DFT results

Cr<sub>2</sub>Ti<sub>4</sub>C<sub>3</sub>N<sub>3</sub> [P3m1], neutral Cr on the Ti site (site 4 of 4), 48-atom cell
functional: GGA-PBEsol
remark: doubtful
near-Fermi-level density of states (DOS, window half-width ≈ 0.4 eV): 0.445 states/eV per atom
spin polarization ratio near the Fermi energy: 19.85 %
total spin moment per cell: 15.45 Bohr magnetons
maximum site-projected spin moment: 2.048 Bohr magnetons

Ga<sub>2</sub>ZnCuRh<sub>4</sub> [P4/mmm], Ag at the Cu position, 1 in 4
functional: r²SCAN
remark: doubtful: the average over energy may be far from the value at the Fermi level itself, and can even change the other way
near-Fermi-level density of states (DOS, window half-width ≈ 0.4 eV): 0.590 states/eV per atom

GaHf<sub>3</sub>C [Cmcm], neutral vacancy on the C sublattice, 30-atom cell
functional: r²SCAN
near-Fermi-level density of states (DOS, window half-width ≈ 0.4 eV): 0.539 states/eV per atom

Nb<sub>3</sub>TaC<sub>5</sub> [Cm]
functional: GGA-PBEsol
near-Fermi-level density of states (DOS, window half-width ≈ 0.4 eV): 0.403 states/eV per atom
E<sub>mix</sub> (ref. Ta<sub>4</sub>C<sub>5</sub> and Nb<sub>4</sub>C<sub>5</sub>, both I4/m): 0.095 meV/atom

TiMo3Se5Te3 [P1]
functional: r2SCAN+rVV10
near-Fermi-level density of states (DOS, window half-width ≈ 0.4 eV): 0.361 states/eV per atom

IrPdPtAgO6 [R3]
functional: WC
near-Fermi-level density of states (DOS, window half-width ≈ 0.4 eV): 0.633 states/eV per atom

AlTi<sub>2</sub> [Pnma]
functional: GGA-PBEsol
near-Fermi-level density of states (DOS, window half-width ≈ 0.4 eV): 1.007 states/eV per atom

MoW<sub>4</sub>Nb<sub>2</sub>Ta [Pmmm], vanadium at the Nb position, 1 in 8
functional: GGA-PBEsol
near-Fermi-level density of states (DOS, window half-width ≈ 0.4 eV): 0.533 states/eV per atom

Cu<sub>4</sub>Ag [C2/m]
functional: r²SCAN
near-Fermi-level density of states (DOS, window half-width ≈ 0.4 eV): 0.268 states/eV per atom

UAsTe [P4/nmm], P substituting for Te, 1 in 8
functional: rVV10
near-Fermi-level density of states (DOS, window half-width ≈ 0.4 eV): 1.577 states/eV per atom
spin polarization ratio near the Fermi energy: 79.34 %
total spin moment per cell: 17.83 Bohr magnetons
maximum site-projected spin moment: 2.098 Bohr magnetons

VInSe<sub>2</sub> [P-6m2], Zn at the In position, 1 in 9
functional: GGA-PBEsol
near-Fermi-level density of states (DOS, window half-width ≈ 0.4 eV): 0.519 states/eV per atom

Mg4NiZn [Fmmm]
functional: HISS
near-Fermi-level density of states (DOS, window half-width ≈ 0.4 eV): 0.306 states/eV per atom